| formula | space group | functional | result |
|---|---|---|---|
| Pt₅Pd₄Mn₄ | #87 | r2SCAN | absolute value of the spin moment μS at the Mn site (SOC included) 4.07 μB |
| Bi₃La₃Ca₂ | #193 | r2SCAN+rVV10 | absolute value of the spin moment μS at the La site (SOC included) 0.19 μB; net spin moment with SOC 1.78 μB per formula unit |
| Mg2WMoO6 | P21/c | r2SCAN+U | absolute value of the spin moment μS at the W site (SOC included) 0.48 μB; absolute value of the spin moment μS at the Mo site (SOC included) 1.73 μB; net spin moment with SOC 3.97 μB per formula unit |
| Sn₃Ir₂CoSc₃ | #189 | r2SCAN | absolute value of the spin moment μS at the Co site (SOC included) 0.85 μB |
| InMnTlBr₄ | #11 | r2SCAN+U+rVV10 | absolute value of the spin moment μS at the Mn site (SOC included) 4.38 μB |
| AuBi₂GdO₆ | #10 | r2SCAN | absolute value of the spin moment μS at the Gd site (SOC included) 6.87 μB |
| Cu₂PbBa₂Tl₂O₈ | #139 | r2SCAN | absolute value of the spin moment μS at the Cu site (SOC included) 0.48 μB |
| SnCrGeO₆ | #102 | r2SCAN+U | absolute value of the spin moment μS at the Cr site (SOC included) 1.77 μB; net spin moment with SOC 2.00 μB per formula unit |
| Sn₄FeY₂ | #38 | r2SCAN | absolute value of the spin moment μS at the Fe site (SOC included) 2.33 μB |
| Mn₃Nb₂Hf | #123 | r2SCAN | absolute value of the spin moment μS at the Mn site (SOC included) 0.31 μB; net spin moment with SOC 0.38 μB per formula unit |
| Np₂LaLiO₈ | #65 | r2SCAN | absolute value of the spin moment μS at the Np site (SOC included) 0.85 μB |
| Au₁₄MnGe | #38 | r2SCAN | absolute value of the spin moment μS at the Mn site (SOC included) 4.27 μB |